1. amorphous In-Ga-Zn-O (In:Ga:Zn = 5:1:3), O atom (bonded to 1 In, 1 Ga and 2 Zn; 3.94 Å from the defect) at interstitial H (charge +1; as a hydroxyl; nearest metals Zn at 2.3 Å, In at 2.6 Å, In at 2.7 Å, In at 2.8 Å and In at 2.9 Å): r²SCAN (remark: not checked against measurements; a learned potential made the glass; without the cell's charged background, about 0.2 eV higher per unit of positive charge; with the core hole its sign may differ) ΔEB(O 1s, initial state) with respect to the pristine-film O average 0.01 eV, change in the atom's initial-state O 1s binding energy on introducing the defect 0.10 eV
2. InGaZnO₄ quenched into the amorphous state at 3 K ps⁻¹, O atom (bonded to 1 In and 2 Ga; 2.37 Å from the defect) at an O vacancy holding one H (charge -1; as H on metal; the missing O was bonded to 2 In, 1 Ga and 1 Zn; nearest metals Zn at 1.7 Å, Ga at 1.7 Å, In at 2.0 Å, In at 2.3 Å and Zn at 3.2 Å): r²SCAN (remark: not checked against measurements; a learned potential made the glass; it may ionize in a larger cell; metals trap two of the electrons, and in HSE06 such forms are almost never as stable as charge +1; without the cell's charged background, about 0.2 eV higher per unit of positive charge; with the core hole its sign may differ) ΔEB(O 1s, initial state) with respect to the pristine-film O average -0.27 eV, change in the atom's initial-state O 1s binding energy on introducing the defect -0.10 eV
3. amorphous In-Ga-Zn-O (In:Ga:Zn = 3:1:1), O atom (bonded to 3 In; 3.95 Å from the defect) at an O vacancy (charge 0; the missing O was bonded to 2 In and 1 Ga; nearest metals Ga at 1.6 Å, In at 1.9 Å, In at 2.6 Å, In at 3.5 Å and In at 3.7 Å): r²SCAN (remark: not checked against measurements; a learned potential made the glass; it may ionize in a larger cell; with the core hole its sign may differ) ΔEB(O 1s, initial state) with respect to the pristine-film O average -0.55 eV, change in the atom's initial-state O 1s binding energy on introducing the defect -0.03 eV
4. amorphous In-Ga-Zn-O (In:Ga:Zn = 1:1:2), O atom (bonded to 1 Ga and 3 Zn; 2.84 Å from the defect) at an O vacancy holding one H (charge -1; as H on metal; the missing O was bonded to 1 In and 2 Zn; nearest metals Zn at 1.6 Å, Zn at 1.9 Å, In at 2.0 Å, Zn at 3.0 Å and Zn at 3.1 Å): r²SCAN (remark: not checked against measurements; a learned potential made the glass; it may ionize in a larger cell; metals trap two of the electrons, and in HSE06 such forms are almost never as stable as charge +1; without the cell's charged background, about 0.2 eV higher per unit of positive charge; with the core hole its sign may differ) ΔEB(O 1s, initial state) with respect to the pristine-film O average 0.14 eV, change in the atom's initial-state O 1s binding energy on introducing the defect -0.03 eV
5. amorphous ternary oxide containing indium and gallium in a mole ratio of 1 to 1, O atom (bonded to 1 In and 3 Ga; to 3 Ga without the defect; 3.34 Å from the defect) at an O vacancy holding one H (charge -1; as H on metal; the missing O was bonded to 1 In and 2 Ga; nearest metals In at 1.5 Å, Ga at 1.7 Å, Ga at 2.7 Å, Ga at 3.5 Å and In at 3.7 Å): r²SCAN (remark: not checked against measurements; a learned potential made the glass; metals trap two of the electrons, and in HSE06 such forms are almost never as stable as charge +1; without the cell's charged background, about 0.2 eV higher per unit of positive charge; with the core hole its sign may differ) ΔEB(O 1s, initial state) with respect to the pristine-film O average -0.13 eV, change in the atom's initial-state O 1s binding energy on introducing the defect -0.50 eV
6. non-crystalline Ga₂O₃, O atom (bonded to 3 Ga; 3.50 Å from the defect) at interstitial H (charge +1; as a hydroxyl; nearest metals Ga at 2.4 Å, Ga at 2.4 Å, Ga at 2.7 Å, Ga at 2.7 Å and Ga at 2.7 Å): r²SCAN (remark: not checked against measurements; a learned potential made the glass; without the cell's charged background, about 0.2 eV higher per unit of positive charge; with the core hole its sign may differ) ΔEB(O 1s, initial state) with respect to the pristine-film O average 0.36 eV, change in the atom's initial-state O 1s binding energy on introducing the defect -0.24 eV
7. amorphous ternary oxide containing indium and zinc in a mole ratio of 1 to 3, O atom (bonded to 2 In and 2 Zn; to 1 In and 3 Zn without the defect; 2.62 Å from the defect) at an O vacancy (charge +2; the missing O was bonded to 2 In and 2 Zn; nearest metals In at 2.2 Å, Zn at 2.5 Å, Zn at 2.5 Å, In at 2.7 Å and In at 3.2 Å): r²SCAN (remark: not checked against measurements; a learned potential made the glass; without the cell's charged background, about 0.2 eV higher per unit of positive charge; with the core hole its sign may differ) ΔEB(O 1s, initial state) with respect to the pristine-film O average 0.34 eV, change in the atom's initial-state O 1s binding energy on introducing the defect -0.05 eV
8. amorphous In-Ga-Zn oxide (In:Ga:Zn = 5:1:6), O atom (neighbours Ga at 1.83 Å (which has 4 O), In at 2.07 Å (5 O), In at 2.19 Å (6 O)), defect-free, quenched sample 2: r²SCAN (remark: not checked against measurements; a learned potential made the glass) ΔEB(O 1s, initial state) with respect to the pristine-film O average -0.26 eV
9. amorphous In-Ga-Zn-O (In:Ga:Zn = 3:1:2), O atom (bonded to 4 In; 3.18 Å from the defect) at an O vacancy holding one H (charge -1; as H on metal; the missing O was bonded to 3 In and 1 Zn; nearest metals Zn at 1.7 Å, In at 2.1 Å, In at 2.4 Å, In at 2.5 Å and In at 3.5 Å): r²SCAN (remark: not checked against measurements; a learned potential made the glass; it may ionize in a larger cell; metals trap two of the electrons, and in HSE06 such forms are almost never as stable as charge +1; without the cell's charged background, about 0.2 eV higher per unit of positive charge; with the core hole its sign may differ) ΔEB(O 1s, initial state) with respect to the pristine-film O average 0.12 eV, change in the atom's initial-state O 1s binding energy on introducing the defect -0.25 eV
10. amorphous In-Ga-Zn oxide (In:Ga:Zn = 2:1:2), O atom (neighbours Zn at 1.97 Å (which has 4 O), Zn at 2.04 Å (5 O), In at 2.11 Å (5 O), In at 2.18 Å (6 O)), defect-free, quenched sample 4: r²SCAN (remark: not checked against measurements; a learned potential made the glass) ΔEB(O 1s, initial state) with respect to the pristine-film O average 0.15 eV
11. amorphous In-Ga-Zn-O (In:Ga:Zn = 4:2:3), O atom (bonded to 3 In and 1 Zn; 3.43 Å from the defect) at interstitial H (charge -1; as a hydroxyl; nearest metals Ga at 2.4 Å, Zn at 2.5 Å, Ga at 2.8 Å, Ga at 2.9 Å and In at 3.0 Å): r²SCAN (remark: not checked against measurements; a learned potential made the glass; it may ionize in a larger cell; metals trap two of the electrons, and in HSE06 such forms are almost never as stable as charge +1; includes a lasting rearrangement of the glass; without the cell's charged background, about 0.2 eV higher per unit of positive charge; with the core hole its sign may differ) ΔEB(O 1s, initial state) with respect to the pristine-film O average -0.06 eV, change in the atom's initial-state O 1s binding energy on introducing the defect -0.36 eV
12. amorphous In-Ga-Zn-O (In:Ga:Zn = 4:1:1), O atom (bonded to 3 In and 1 Ga; 3.79 Å from the defect) at an O vacancy (charge +2; the missing O was bonded to 2 In and 2 Ga; nearest metals Ga at 2.2 Å, In at 2.3 Å, In at 2.5 Å, Ga at 2.8 Å and Zn at 3.3 Å): r²SCAN (remark: not checked against measurements; a learned potential made the glass; includes a lasting rearrangement of the glass; without the cell's charged background, about 0.2 eV higher per unit of positive charge; with the core hole its sign may differ) ΔEB(O 1s, initial state) with respect to the pristine-film O average 0.55 eV, change in the atom's initial-state O 1s binding energy on introducing the defect 0.25 eV
13. amorphous In-Ga-Zn oxide (In:Ga:Zn = 2:1:1), O atom (bonded to 2 In and 1 Ga; 3.56 Å from the defect) at an O vacancy holding two H (charge 0; as two H on metals; the missing O was bonded to 4 In; nearest metals In at 1.9 Å, In at 2.4 Å, In at 2.6 Å, In at 3.5 Å and In at 3.6 Å): r²SCAN (remark: not checked against measurements; a learned potential made the glass; includes a lasting rearrangement of the glass; with the core hole its sign may differ) ΔEB(O 1s, initial state) with respect to the pristine-film O average -0.16 eV, change in the atom's initial-state O 1s binding energy on introducing the defect 0.04 eV
14. amorphous In-Ga-Zn oxide (In:Ga:Zn = 2:1:3), O atom (bonded to 1 In and 3 Zn; to 1 In, 1 Ga and 2 Zn without the defect; 1.92 Å from the defect) at an O vacancy holding two H (charge +2; as one H on metal and a hydroxyl; the missing O was bonded to 1 In and 3 Zn; nearest metals Zn at 1.7 Å, Zn at 2.2 Å, Zn at 2.2 Å, In at 2.5 Å and Zn at 3.0 Å): r²SCAN (remark: not checked against measurements; a learned potential made the glass; without the cell's charged background, about 0.2 eV higher per unit of positive charge; with the core hole its sign may differ) ΔEB(O 1s, initial state) with respect to the pristine-film O average 0.37 eV, change in the atom's initial-state O 1s binding energy on introducing the defect 0.90 eV
15. amorphous In-Ga-Zn-O (In:Ga:Zn = 1:3:6), O atom (bonded to 1 In and 2 Zn; 3.14 Å from the defect) at an O vacancy (charge +2; the missing O was bonded to 1 In, 2 Ga and 1 Zn; nearest metals Zn at 2.3 Å, In at 2.6 Å, Ga at 2.8 Å, Ga at 2.9 Å and Ga at 3.1 Å): r²SCAN (remark: not checked against measurements; a learned potential made the glass; without the cell's charged background, about 0.2 eV higher per unit of positive charge; with the core hole its sign may differ) ΔEB(O 1s, initial state) with respect to the pristine-film O average -0.36 eV, change in the atom's initial-state O 1s binding energy on introducing the defect 0.08 eV
16. amorphous ternary oxide containing indium and zinc in a mole ratio of 1 to 2, O atom (bonded to 2 In and 2 Zn; 3.21 Å from the defect) (the lower in shift of 2 such) at an O vacancy holding one H (charge -1; as H on metal; the missing O was bonded to 4 In; nearest metals In at 1.9 Å, In at 2.2 Å, In at 2.3 Å, In at 2.7 Å and Zn at 2.9 Å): r²SCAN (remark: not checked against measurements; a learned potential made the glass; it may ionize in a larger cell; metals trap two of the electrons, and in HSE06 such forms are almost never as stable as charge +1; without the cell's charged background, about 0.2 eV higher per unit of positive charge; with the core hole its sign may differ) ΔEB(O 1s, initial state) with respect to the pristine-film O average -0.41 eV, change in the atom's initial-state O 1s binding energy on introducing the defect -0.15 eV